Computed values

Compound	Space group	System	Functional	Remark	Result
wurtzite GaN	P63mc	Cd on Ga's site next to O on N's site, charge 0, atom: O with 3 Ga at 1.95 to 1.97 Å and 1 Cd at 2.28 Å, part of the defect	HSE06 ΔSCF on r2SCAN geometries	such values missed their lab check	O 1s XPS chemical shift vs. O on the N site (q = +1) -0.78 eV
oxygen vacancy with 2 incorporated fluorine atoms near the interface of amorphous HfO2 on amorphous InGa3Zn2O8	-	within non-crystalline HfO2, 0.1 Å from interface no. 2	HSE06	one site in one model; a metastable level; includes a wider rearrangement of the stack; involves a charge at which the stack's own anions bond to each other; this method missed its lab check	defect level (+2/+1) above E_V of a-InGa3Zn2O8 1.30 eV
decomposition of surface-bound RuCl4 to surface-bound RuCl3 and Cl on Ru(0001) with 11.8 coadsorbed H atoms per nm²	-	surface cell area 1.02 nm²	rev-vdW-DF2	this method missed its lab check on clean surfaces' barriers	forward barrier E_a,fwd, referenced to the adsorbed reactant 0.29 eV; transition-state energy relative to the gas-phase reactant -3.72 eV; change in apparent activation energy relative to the clean surface, both measured from the gas phase 2.20 eV
exchange reaction RuH3(O)F(g) + SiH4(g) → RuH4(O)(g) + SiH3F(g)	-	-	r2SCAN-D4//ωB97X-D3(BJ)	not checked against measurements; a species has a lower, rearranged form	enthalpy of the singlet transition state relative to the separated reactants at 298 K 8.0 kJ mol⁻¹
alpha-Al2O3	R-3c	Sb on Al's site, neutral	PBEsol (partly with r2SCAN force constants) + T-matrix	not checked against measurements	first (lowest) phonon-scattering resonance frequency, from phase shifts, whether sharp or broad 3.6 THz
vitreous In2O3	-	one H2O molecule, most stable site in a single supercell, center 2.03 Å from the nearest unperturbed host atom, shortest guest–host distance d(H–O) = 1.31 Å, static	r2SCAN+rVV10	a learned potential made the glass; bonds of the glass change; for the intact gas, which may also react with the glass; the energy may include a settling of the glass	harmonic vibrational frequency of the guest's highest mode with the glass atoms frozen 2810 1/cm; 2nd highest harmonic frequency of the guest (host atoms fixed) 1860 1/cm; 3rd highest harmonic vibrational wavenumber of the guest in the rigid glass 1460 1/cm; ω_harm of the guest (4th highest mode, fixed host) 1230 1/cm; ω_harm of the guest (5th highest mode, fixed host) 1100 1/cm; ω_harm of the guest (6th highest mode, fixed host) 820 1/cm
amorphous ternary oxide containing indium and gallium in a mole ratio of 1 to 1	-	O atom (bonded to 1 In and 2 Ga; 3.46 Å from the defect) at an O vacancy with one H 2.1 Å away (charge -1; as H on metal; the missing O was bonded to 1 In and 2 Ga; the metals nearest to the vacant site are Ga at 1.4 Å, In at 1.7 Å, Ga at 2.5 Å, Ga at 3.4 Å and Ga at 3.4 Å)	r2SCAN	not checked against measurements; a learned potential made the glass; the structure isn't a minimum in HSE06; metals trap two of the electrons, and in HSE06 such forms are almost never as stable as charge +1; without the cell's charged background, about 0.2 eV higher per unit of positive charge; with the core hole its sign may differ	O 1s binding energy shift without final-state effects, relative to the O average in the defect-free film 0.06 eV; initial-state O 1s core-level binding energy shift relative to the same atom in the defect-free structure -0.30 eV
amorphous In-Ga-Zn-O (In:Ga:Zn = 3:2:1)	-	Ga atom (bonded to 5 O; 3.72 Å from the defect) at interstitial H (charge +1; as a hydroxyl; nearest metals Ga at 2.5 Å, In at 2.6 Å, In at 2.8 Å, In at 3.1 Å and In at 3.3 Å)	r2SCAN	not checked against measurements; a learned potential made the glass; without the cell's charged background, about 0.2 eV higher per unit of positive charge; with the core hole its sign may differ	Ga 1s binding energy shift without final-state effects, relative to the Ga average in the defect-free film 0.16 eV; initial-state Ga 1s core-level binding energy shift relative to the same atom in the defect-free structure 0.06 eV
amorphous ternary oxide containing indium and zinc in a mole ratio of 2 to 1	-	O atom (bonded to 3 In and 1 Zn at 1.94 to 2.21 Å), melt-quench model no. 6, without defects	r2SCAN	such values missed their lab check; a learned potential made the glass	¹⁷O C_Q -2.16 MHz; asymmetry parameter η of the electric field gradient tensor 0.89
hexagonal Co	P63/mmc, #194	surface step with line direction [0001] on the (10-10) plane, monolayer-high step on the unreconstructed (4-1-30) vicinal surface, 8.6 Å wide terraces with closely spaced top two planes, PBEsol minimum-energy edge termination with 7-fold coordinated Co as its least coordinated atom	LDA on rescaled PBEsol geometries	the same calculation in r2SCAN+rVV10 missed its lab check	ledge formation energy per edge repeat unit 708 meV; step energy per unit length 180.8 meV/Å
N on O's site with added H near the interface of amorphous Al2O3 on β-Ga2O3(-201)	-	5.9 Å into the β-Ga2O3 from interface 1	r2SCAN	one site in one model; its depth differs with its charge; the same calculation in HSE06 missed its lab check	E(+1/0) − E_V(β-Ga2O3) 0.52 eV
a 2-atom Nb cluster on β-Si3N4(10-10) with 4.5 NH2 and 4.5 NH per nm²	-	lowest form found, unreacted with the surface	PBEsol	the same calculation in r2SCAN+rVV10 missed its lab check; may include a change of the surface itself; rests on an intact structure that is metastable against reacting with the surface	energy per atom to break the cluster up completely into isolated adatoms on the surface 1.92 eV; E_(N−1) + E_1 − E_N (adsorbed clusters and isolated adatom) 3.85 eV; ΔE per atom relative to bulk metal 3.90 eV
cubic ordered Ga0.25Al0.75P	P-43m, #215	Ca incorporated on the Ga sublattice, ordered alloy	r2SCAN	-	closest calcium–phosphorus distance, charge state 0 2.69 angstrom; off-center displacement of Ca (charge state 0) 0.26 angstrom; closest calcium–phosphorus distance, charge state -1 2.69 angstrom; off-center displacement of Ca (charge state -1) 0.03 angstrom
short-circuited Nb(110)/Pca2_1-Hf0.5Zr0.5O2(001)/Nb(110) heterostructure	-	film: 8 cation layers, ordered alloy, single domain, electrodes: BCC Nb strained to film, interfaces: abrupt, polarization reference: cubic fluorite	PBEsol on r2SCAN+rVV10 geometries	not checked against measurements	through-thickness electric field in the film (positive along P, negative against it) -0.1 MV/cm
the aqueous cleavage of the Si-N bond of Si(CH3)3-NHSiH3 (a cluster model of SiCN) by H3PO4 with H3O⁺	-	3 further explicit waters, etchant at 1 mol/L, its parts already together, direct path with no adduct	ωB97M-V/SMD//B3LYP-D4	this method missed its lab check; ωB97M-V's Si-N barriers are far below those from measured etch rates	Gibbs free energy barrier at 25 °C (largest rise from the reactants or any preceding minimum) 26.0 kJ mol⁻¹; base-10 logarithm of the per-bond Eyring rate in s⁻¹ at 25 °C and a pre-associated etchant concentration of 1 mol L⁻¹ 8.2
amorphous ternary oxide containing indium and gallium in a mole ratio of 1 to 5	-	Ga atom (bonded to 4 O; 3.78 Å from the defect) at an O vacancy (charge 0; the missing O was bonded to 1 In and 2 Ga; nearest metals Ga at 1.5 Å, In at 1.8 Å, Ga at 2.3 Å, Ga at 3.2 Å and Ga at 3.4 Å)	HSE06 on r2SCAN geometries	such values missed their lab check; a learned potential made the glass	⁷¹Ga NMR quadrupolar coupling parameter C_Q -22.0 MHz
encounter complex in the gas-phase protolytic reaction of ScBr3 with CH3SH yielding Sc(CH3S)Br2 and HBr	-	singlet state	ωB97X-D3(BJ)	-	d(H–Br) for the bond formed by the reaction 3.57 angstrom; Mayer bond order of the new H–Br bond made by the reaction 0.00
SiO2	-	recoiling Si atom, α-quartz structure, bonded to 4 O, 180-atom cell at 0 K, kicked along [0.27 -1 0.73 -0.64], 49° from pointing at a bonded neighbour, on a line that passes 1.2 Å from the O atom 3.3 Å ahead, one trajectory after a recoil of 35.7 eV	HSE06 on r2SCAN geometries	not checked against measurements	E_stored (relaxed defect configuration) 5.74 eV
HCl-induced Ti–O bond scission in TiF3-OSi(OH)3 (a cluster representing titanium silicate) in water	-	1 M pre-complexed etchant, +3 explicit H2O, new metal-ligand bond forms first	r2SCAN-D4/SMD//B3LYP-D4	this method missed its lab check; no saddle was found, so a constrained structure stands in for it; includes the metal's uptake of water; the metal may hold too few waters; forms with a further bridge, which can be much lower, were left out	Gibbs free energy of TS3 (Ti-O bond cleavage) relative to the separated reactants at 25 °C 5.4 kJ mol⁻¹
cubic VC	Fm-3m, #225	B bound to the V vacancy, B in 4-fold C coordination, displaced host C, vacancy-formation cost included, B referenced to its α-rhombohedral phase, removed V to elemental V	RPBE on rescaled r2SCAN geometries	not checked against measurements; run without spin, though r2SCAN would give the crystal moments	solution energy without ZPE correction 3.07 eV
elementary step *Si3H8 → *SiH3SiH2SiH2 + *H on Si-terminated C54-TiSi2(111) in the presence of 3.7 preadsorbed N(CH3)2 per nm²	-	slab area 1.36 × 10⁻¹⁴ cm² per cell	r2SCAN+rVV10//rev-vdW-DF2	the same calculation in rev-vdW-DF2 missed its lab check on clean surfaces' barriers; an adsorbed state may be short-lived; it may split as it lands; the surface itself rearranges; the layer rearranges into a higher form than its reference, and a lower one may exist	forward barrier E_a,fwd, referenced to the adsorbed reactant 1.03 eV
short-circuited Mo(110)/Pca2_1-Hf0.5Zr0.5O2(001)/Mo(110) heterostructure	-	8 cation planes thick, ordered alloy, bcc Mo strained to fit the film, abrupt single-domain model, polarization counted from cubic fluorite, with Mo in place of all the outermost cations and 1 O added for each outermost cation at its top interface, at the top electrode	r2SCAN+rVV10	this method missed its lab check; sensitive to spin; includes any change in the interface's bonding	ferroelectric modulation of the electron barrier height (polarisation away from minus towards the electrode) 0.38 eV; λ_eff 0.033 angstrom
vitreous GeS2	-	reaction Ge-S + NH3 → Ge-NH2 + H-S of one molecule with one Ge-S bond, single site chosen for a low-energy product: bond length 2.42 Å, Ge under attack with 2 S neighbors, departing S with 2 Ge neighbors and a bond angle of 89°	r2SCAN on r2SCAN+rVV10 geometries	barely checked against measurements; a learned potential made the glass; probably about 0.2 eV too low, to judge by coupled cluster on molecules; the highest of 2 saddles; includes a lasting rearrangement of the glass	transition state energy E_TS (referenced to the free gas and pristine glass) 0.56 eV
amorphous In-Ga-Zn-O (In:Ga:Zn = 1:2:1)	-	O atom (bonded to 3 Ga at 1.84 to 1.98 Å), melt-quench model no. 8, without defects	HSE06 on r2SCAN geometries	such values missed their lab check; a learned potential made the glass	¹⁷O C_Q 4.97 MHz
ZnTe	-	Ag interstitial, optimal growth conditions for doping, Ag at 0 eV on a chemical-potential scale where the pure element is 0	r2SCAN+rVV10 with HSE06 band edges	a lower state may be missing; not checked against measurements	formation energy at the VBM for charge state +1 0.31 eV; defect formation energy with E_F halfway between the VBM and CBM 1.47 eV
AlN	-	Y incorporated on the Al sublattice paired with B incorporated on the Al sublattice, charge -1, spin 1/2, about Cs symmetry, nucleus: Al with 4 N at 1.88 to 1.92 Å and 1 B at 2.39 Å, 2.39 Å from the atom with the most spin, mean of 2 alike	PBEsol on HSE06 geometries	the sign means little, as η is near 1	aluminum-27 nuclear quadrupole coupling eQV_zz/h 1.94 MHz
tetragonal NbP	I41md, #109	unsupported (112) film with a thickness of 0.66 nm, made, [11-1] transport at 300 K, asymmetrically terminated film of 6 atomic planes, Nb-terminated top side decorated with ordered N adatoms at an areal density of 3.4 nm⁻²	RPBE on rescaled r2SCAN geometries	not checked against measurements; functionals differ widely on its moments; very sensitive to the Fermi level	ballistic-limit G/W 1.86 G₀/nm; Sharvin conductance per unit area 0.218 ×10¹⁵ S/m²; bulk-normalized ballistic conductance per area 5.92; electrical conductivity normalized to the bulk value for the same constant relaxation time 2.96; ballistic conductance normalised by that of the bare film for the same transport direction 0.551
amorphous ternary oxide containing gallium and zinc in a mole ratio of 1 to 1	-	Ga atom (bonded to 4 O at 1.82 to 1.96 Å), melt-quench model no. 4, without defects	r2SCAN	such values missed their lab check; a learned potential made the glass	⁷¹Ga NMR quadrupolar coupling parameter C_Q -28.7 MHz; asymmetry parameter η of the electric field gradient tensor 0.41
amorphous ternary oxide containing indium and zinc in a mole ratio of 1 to 2	-	Zn atom (neighbours O at 1.94, 1.96 and 2.03 Å; H at 1.66 Å; nearest metal Zn at 2.95 Å; 1.66 Å from the defect) at an O vacancy holding one H (charge +1; as H on metal; the missing O was bonded to 4 Zn; nearest metals Zn at 1.8 Å, Zn at 1.8 Å, Zn at 2.0 Å, Zn at 2.4 Å and Zn at 3.1 Å)	HSE06 ΔSCF on r2SCAN geometries	not checked against measurements; a learned potential made the glass; without the cell's charged background, about 0.2 eV higher per unit of positive charge	core-electron binding energy shift ΔCEBE of Zn 2p from the Zn mean in the defect-free film 0.31 eV
ordered Hf0.5Zr0.5O2	P21, #4	Rh incorporated on the Hf sublattice, ordered alloy	r2SCAN with HSE06 band edges	-	zero-phonon line for electron capture in charge state 0 3.64 eV; reorganization energy for electron capture by the q = 0 defect 0.84 eV; mean energy of the phonons coupled to electron capture by a center of charge 0 69 meV; lower-bound Huang-Rhys factor for capture of an electron by the defect with charge 0 12.2; classical activation energy for non-radiative electron capture by a centre of charge 0 2.33 eV; free-to-bound emission linewidth at 300 K (electron capture in charge state 0) 0.61 eV
cubic Mo3Al	Pm-3n, #223	B interstitial, p(B2H6) = p(H2) = 1 bar, assuming no compound formation	r2SCAN+rVV10 on rescaled r2SCAN geometries	not checked against measurements	log₁₀ solubility of B (B/host atomic ratio) at 100 °C -26.4; log₁₀ solubility of B (B/host atomic ratio) at 400 °C -12.1; log₁₀ solubility of B (B/host atomic ratio) at 800 °C -5.3
surface-hydroxylated anatase TiO2(001) (4.7 OH_t/nm²)	-	surface Ti atom (bonded to 4 O, and to S of the adsorbate; 1.5 Å below the adsorbate-free surface's top heavy atom) beside the adsorbed product of the step OH* + H2S → SH* + H2O, 0.78 nm⁻² coverage	PBEsol ΔSCF on r2SCAN+rVV10 geometries	its lab check passed, but had no case like this; the real surface's full reconstruction is left out; the product may have lower forms; less sure for a transition metal in a compound	Ti 2p3/2 core-level shift with respect to the substrate line -0.42 eV